First-principles data

AgBr, sheet, on the lattice of AgI; HSE06; computed energy gap 3.1 eV